DFT results

Calculations on tellurium on the phosphorus site in Ba₄Au₂AsP (P2/m, monoclinic) (substitution level 1/4) with AM05 (remark: doubtful: it includes the strain energy of another functional's geometry) yield a ΔE_sub of -1.12 eV. Calculations on Ga substituting for Ti in AlB2-type TiB2 (P6/mmm) (1 in 8) with MACE-MPA-0 (machine-learned potential) yield a ΔE_sub of 5.62 eV. With HSE06 hybrid DFT, we obtain for antimony on the tin site in chalcopyrite CdSnAs₂ (substitution level 1/8) (remark: doubtful: it includes the strain energy of another functional's geometry) a ΔE_sub of 1.23 eV. Calculations on molybdenum on the hafnium site in HfZr₃N₂ (Cmmm, orthorhombic) (substitution level 1/4) with r2SCAN meta-GGA yield a ΔE_sub of 1.56 eV. With r2SCAN meta-GGA, we obtain for cadmium on the zinc site in Zr₄ZnInC₂ (P6̄m2, hexagonal) (substitution level 1/4) a ΔE_sub of -0.10 eV. Calculations on carbon on the nitrogen site (site 1 of 2) in Ti₂NbMo₃N₆ (R3, rhombohedral) (substitution level 1/24) with HSE06 hybrid DFT yield a ΔE_sub of 1.28 eV. With r2SCAN meta-GGA, we obtain for nitrogen on the carbon site in Sc₈C₃Se₃O (R3̄m, rhombohedral) (substitution level 1/6) a ΔE_sub of -1.98 eV. With SCAN+rVV10, we obtain for platinum on the gold site (site 2 of 2) in Ca₅Au₄In (P4/mmm, tetragonal) (substitution level 1/16) (remark: doubtful: it includes the strain energy of another functional's geometry) a ΔE_sub of -0.05 eV. With r2SCAN+SOC, we obtain for gallium on the tin site in Pd₆SnBi₂ (Cm, monoclinic) (substitution level 1/4) (remark: doubtful: it includes the strain energy of another functional's geometry) a ΔE_sub of 0.10 eV. Calculations on phosphorus on the nitrogen site (site 2 of 4) in Ga₅AlN₄As₂ (Cm, monoclinic) (substitution level 1/12) with SOGGA11 yield a ΔE_sub of -0.85 eV. With r2SCAN meta-GGA, we obtain for indium on the zirconium site in cubic Zr₃N₄ (substitution level 1/12) a ΔE_sub of 6.15 eV. With GGA-PBEsol, we obtain for Pb substituting for Al in Ca3Al2P4 (C2/c) (1 in 8) a ΔE_sub of 2.84 eV. With rVV10, we obtain for arsenic on the tellurium site (site 2 of 3) in HfZrSeTe₃ (Cm, monoclinic) (substitution level 1/18) a ΔE_sub of 0.64 eV. Calculations on lithium on the zinc site (4-fold site) in Sr₂Zn₃InAl₄ (C222, orthorhombic) (substitution level 1/9) with GGA-PBEsol yield a ΔE_sub of -0.09 eV. With r2SCAN+SOC, we obtain for bromine on the nitrogen site in Ge₂N₂O (Cmc2₁, orthorhombic) (substitution level 1/16) a ΔE_sub of 4.21 eV. Calculations on germanium on the indium site (site 1 of 3) in Sc₂In₃GaN₆ (P3m1, trigonal) (substitution level 1/9) with DFT-LDA (remark: doubtful: it includes the strain energy of another functional's geometry) yield a ΔE_sub of 0.81 eV. Calculations on bismuth on the antimony site in Hf₆InSb (Pm3̄, cubic) (substitution level 1/4) with HSE06 hybrid DFT (remark: doubtful: it includes the strain energy of another functional's geometry) yield a ΔE_sub of 0.83 eV. With PET-OMat-S (machine-learned potential), we obtain for indium on the sulfur site (site 1 of 3) in TiS₃ (P2₁/m, monoclinic) (substitution level 1/24) (remark: doubtful: it includes the strain energy of another functional's geometry) a ΔE_sub of 0.34 eV. With DFT-LDA, we obtain for chromium on the tin site in ZnSnSb₂ (I4̄2d, tetragonal) (substitution level 1/8) (remark: doubtful: it includes the strain energy of another functional's geometry) a ΔE_sub of 3.21 eV. Calculations on carbon on the sulfur site (2-fold site) in stibnite Sb₂S₃ (substitution level 1/24) with vdW-DF-C09 (remark: doubtful: it includes the strain energy of another functional's geometry) yield a ΔE_sub of 5.48 eV. With MACE-MPA-0 (machine-learned potential), we obtain for hafnium on the aluminum site (site 1 of 2) in D022 NbAl₃ (I4/mmm, tetragonal) (substitution level 1/27) a ΔE_sub of 1.25 eV. Calculations on palladium on the platinum site (site 3 of 4) in Fe₂Pt₉Au (P4/mmm, tetragonal) (substitution level 1/36) with PET-OMat-S (machine-learned potential) yield a ΔE_sub of 0.10 eV. Calculations on gallium on the mercury site in HgSbTeI (Cm, monoclinic) (substitution level 1/6) with DFT-LDA (remark: doubtful: it relaxed to a cell whose proportions differ from the given one's by over 8%) yield a ΔE_sub of 0.41 eV. Calculations on cadmium on the gallium site in Ba₂GaAl (R3m, rhombohedral) (substitution level 1/7) with PET-OMAD-S (machine-learned potential) yield a ΔE_sub of 0.53 eV.